Calculated properties

Task: estimate the r2SCANh result for Al7InN8 in Cm, no. 8.
Answer: formation energy per atom -1.42 eV atom⁻¹

Task: estimate the r2SCAN+U result for Ba7Ca2Mn5O20 in R-3m.
Answer: formation energy per atom -2.58 eV atom⁻¹